Simulation summary

According to HSE06+D3, S₃Sb₈Se₉ (P-1, No. 2) has a computed least direct gap of 1.49 eV, a computed band gap with spin-orbit coupling of 1.34 eV, a density of 5.89 g/cm³ and an energy above competing phases of 4 meV/atom.